Calculated properties

dissociation of adsorbed SiH4 into SiH3* and H* on the Ru/Si-terminated (110) surface of CsCl-type RuSi at an extra Si precoverage of 14.4 nm⁻², surface cell area 0.97 nm² by harmonic transition-state theory on r2SCAN+rVV10//rev-vdW-DF2 (remark: the same calculation in rev-vdW-DF2 missed its lab check on clean surfaces' barriers; the surface itself rearranges) => decadic logarithm of the forward rate coefficient in s⁻¹ at 200 °C 2.2, decadic logarithm of the forward rate coefficient in s⁻¹ at 300 °C 3.7, decadic logarithm of the forward rate coefficient in s⁻¹ at 400 °C 4.8, common logarithm of the rate constant of the back reaction in s⁻¹ per site, at 300 °C and unit coverages 1.2, log10 of the reactive uptake coefficient per gas-surface collision at T = 300 °C -8.4
reaction MoCp(CO)2(NO)* → MoCp(CO)(NO)* + CO* on Mo(111) by harmonic transition-state theory on rev-vdW-DF2 (remark: this method missed its lab check on barriers; an adsorbate's ring lies on the surface, and has nearly left its metal; it probably has a faster way to split) => decadic logarithm of the forward rate coefficient in s⁻¹ at 200 °C 11.9, decadic logarithm of the forward rate coefficient in s⁻¹ at 300 °C 12.2, decadic logarithm of the forward rate coefficient in s⁻¹ at 400 °C 12.3
Ru(CO)4* → Ru(CO)3* + CO* step on Al-terminated RuAl(100) already holding 5.6 CH3* per nm², surface cell area 1.07 nm² by harmonic transition-state theory on r2SCAN+rVV10//rev-vdW-DF2 (remark: the same calculation in rev-vdW-DF2 missed its lab check on clean surfaces' barriers; the layer rearranges into a higher form than its reference, and a lower one may exist; may be too fast, as any rise to the separated fragments isn't counted) => decadic logarithm of the forward rate coefficient in s⁻¹ at 200 °C 11.8, decadic logarithm of the forward rate coefficient in s⁻¹ at 300 °C 11.9, decadic logarithm of the forward rate coefficient in s⁻¹ at 400 °C 12.1, log₁₀ of the reaction probability per gas-surface collision at 300 °C, without blocking by the layer 0.0
the reaction Ru(C2H5)Cp(CO)2* + O* → Ru(CH3CH)Cp(CO)2* + OH* on Ru(10-11) by harmonic transition-state theory on rev-vdW-DF2 (remark: this method missed its lab check on barriers; the barrier may be far too high, as the path may not begin at the reactant's lowest pose) => log10(k_f/s⁻¹) at 200 °C, per site at unit coverages -4.5, log10(k_f/s⁻¹) at 300 °C, per site at unit coverages -1.4, log10(k_f/s⁻¹) at 400 °C, per site at unit coverages 0.8